{"compound": "TiRuIr2O8 (titanium ruthenium iridium oxide)", "space_group": "Imm2, #44", "method": "MACE-MPA-0 (machine-learned potential)", "isotropic aggregate V_S [km s⁻¹]": 2.896, "θ_D from the mean sound velocity [K]": 437.1}